trigonal Sn$_{2}$NiF$_{6}$ in P$\bar{3}$ | HISS (remark: doubtful) | harmonic mean of the directional hole effective masses: 4.102 m0
RuSeTe in P21/c | DFT-PBEsol | harmonic mean of the directional hole effective masses: 0.525 m0 | arithmetic mean of the Voigt and Reuss shear moduli: 78.95 GPa | polycrystalline Young's modulus (Hill): 198.0 GPa | isotropic Poisson ratio (VRH): 0.254 | longitudinal sound velocity v$_{l}$ (polycrystalline): 5.328 km/s
tetragonal Cs$_{3}$TaO$_{4}$ in I$\bar{4}$2m | DFT-r2SCAN | harmonic mean of the directional hole effective masses: 2.621 m0
rhombohedral Sn$_{3}$S$_{4}$Se$_{2}$ in R3 | LAK (remark: doubtful) | harmonic mean of the directional hole effective masses: 0.701 m0